{"formula": "Au2O3", "sg": "Fdd2", "case": "(010) surface, 13.0 Å film", "xc": "DFT-PBEsol", "ionization potential (IP) [eV]": 6.18}